First-principles data

HSE06 hybrid DFT gives the Sn-Sn pair (Sn_{Hf}–Sn_{Hf}) in monoclinic hafnium oxide in P21/c (charge -1, spin 1/2, about C1 symmetry, nucleus: O with 2 Hf at 2.01 to 2.10 Å and 1 Sn at 2.06 Å, 2.06 Å from the atom with the most spin) (remark: this charge is never the stable one) a principal component of A(¹⁷O) with the smallest absolute value of -50.1 MHz, a ¹⁷O A-tensor eigenvalue of intermediate magnitude of -50.3 MHz, a largest-magnitude principal value of the ¹⁷O hyperfine tensor of -78.2 MHz and a core-polarisation term of the isotropic ¹⁷O HFCC of 6.83 MHz.
HSE06 hybrid DFT gives substitutional Pt on the Al site in alpha-alumina (charge -2, spin 1/2, about C1 symmetry, nucleus: O with 4 Al at 1.86 to 1.99 Å, 2.82 Å from the atom with the most spin) (remark: this charge is never the stable one) a principal component of A(¹⁷O) with the smallest absolute value of -3.40 MHz, a ¹⁷O A-tensor eigenvalue of intermediate magnitude of -3.49 MHz, a largest-magnitude principal value of the ¹⁷O hyperfine tensor of -7.68 MHz and a core-polarisation term of the isotropic ¹⁷O HFCC of 0.79 MHz.
HSE06 hybrid DFT gives Li on Zr's site in monoclinic ZrO2 in P21/c (charge -2, spin 1/2, about C1 symmetry, nucleus: O with 2 Zr at 2.17 to 2.23 Å and 1 Li at 2.18 Å, with the most spin) (remark: this charge is never the stable one) a principal component of A(¹⁷O) with the smallest absolute value of 89.0 MHz, a ¹⁷O A-tensor eigenvalue of intermediate magnitude of 89.7 MHz, a largest-magnitude principal value of the ¹⁷O hyperfine tensor of -301 MHz and a core-polarisation term of the isotropic ¹⁷O HFCC of 111 MHz.
HSE06 hybrid DFT gives Ga on Si's site next to S on O's site in α-quartz SiO2 in P3221 (charge +2, spin 1/2, about C1 symmetry, nucleus: O with 2 Si at 1.62 Å, 2.86 Å from the atom with the most spin) a principal component of A(¹⁷O) with the smallest absolute value of -9.57 MHz, a ¹⁷O A-tensor eigenvalue of intermediate magnitude of -9.66 MHz, a largest-magnitude principal value of the ¹⁷O hyperfine tensor of -22.5 MHz and a core-polarisation term of the isotropic ¹⁷O HFCC of 3.12 MHz.
HSE06 hybrid DFT gives the Zr-F pair (Zr_{La}–F_{O}) in hexagonal lanthanum oxide (charge -1, spin 1/2, on the O site with 6 La at a mean 2.73 Å, about C1 symmetry, nucleus: O with 4 La at 2.31 to 2.38 Å, 2.38 Å from the atom with the most spin) (remark: the cell is far too small for this state) a principal component of A(¹⁷O) with the smallest absolute value of 1.48 MHz, a ¹⁷O A-tensor eigenvalue of intermediate magnitude of 1.61 MHz, a largest-magnitude principal value of the ¹⁷O hyperfine tensor of -9.72 MHz and a core-polarisation term of the isotropic ¹⁷O HFCC of 2.65 MHz.
HSE06 hybrid DFT gives Nb on Ga's site in β-Ga2O3 in C2/m (charge +1, spin 1/2, on the Ga site with 6 O at a mean 2.00 Å, about Cs symmetry, nucleus: O with 3 Ga at 1.88 to 2.08 Å and 1 Nb at 2.14 Å, 2.14 Å from the atom with the most spin, mean of 2 alike) a principal component of A(¹⁷O) with the smallest absolute value of 2.49 MHz, a ¹⁷O A-tensor eigenvalue of intermediate magnitude of 2.97 MHz, a largest-magnitude principal value of the ¹⁷O hyperfine tensor of -4.77 MHz and a core-polarisation term of the isotropic ¹⁷O HFCC of 0.71 MHz.